Calculated properties

Compound & Space group & System & Functional & Remark & Result \\
\hline
defect chalcopyrite Ga$_{2}$HgSe$_{4}$ & - & - & GLLB-SC & - & hole conductivity effective mass (directional harmonic mean) 0.300 mₑ \\
AlLa$_{2}$LuO$_{6}$ & I4/m, No. 87 & - & B3LYP & - & calculated lowest direct bandgap 5.191 eV; 50th-percentile optical transition energy 10.62 eV \\
Ni8PdAuSn2 & P-1 & - & SOGGA & - & N(E) within ~0.4 eV of E$_{F}$ 1.300 states/eV per atom \\
Al$_{5}$FeTi$_{4}$ & P4/mmm, No. 123 & - & PET-OMat-S (machine-learned potential) & - & Hill shear modulus 70.49 GPa; Hill-averaged Young's modulus 175.8 GPa; stiffness matrix element C11 190.4 GPa; stiffness matrix element C12 71.00 GPa; stiffness matrix element C13 90.28 GPa; stiffness matrix element C33 158.4 GPa \\
Mg$_{3}$Se$_{2}$Te$_{4}$Zn$_{3}$ & Cm, No. 8 & - & HSE06 & - & calculated band gap 2.35 eV \\
BiNa$_{2}$Rb & Pmmn, No. 59 & - & SG4 & - & Hill shear modulus 6.33 GPa; Hill-averaged Young's modulus 15.94 GPa; Hill-averaged Poisson ratio 0.260; aggregate compressional wave velocity V$_{P}$ 2.278 km s⁻¹; transverse sound velocity v$_{t}$ of the polycrystalline aggregate 1.298 km s⁻¹; Debye temperature derived from elastic moduli 128.2 K \\
AlCoPtTi & Pmma, No. 51 & - & vdW-DF-C09 & - & N(E) within ~0.2 eV of E$_{F}$ 0.665 states/eV per atom \\
CuNiP$_{2}$Sr & C2, No. 5 & - & optB88-vdW & - & N(E) within ~0.4 eV of E$_{F}$ 0.344 states/eV per atom \\
BrCs$_{2}$F$_{3}$Pd & Amm2, No. 38 & - & HSE06 & doubtful & hole conductivity effective mass (directional harmonic mean) 2.952 mₑ \\
Bi$_{3}$S$_{3}$SbTe$_{3}$ & Pm, No. 6 & - & rev-vdW-DF2 & - & enthalpy of formation -0.32 eV/atom \\
La2AgGa & Fm-3m & - & optB86b-vdW & - & V/N 26.8 Å³ per atom \\
Br$_{6}$RbTa & R$\bar{3}$m, No. 166 & using the RbTaCl$_{6}$ cell parameters & r2SCAN & - & hole conductivity effective mass (directional harmonic mean) 0.999 mₑ \\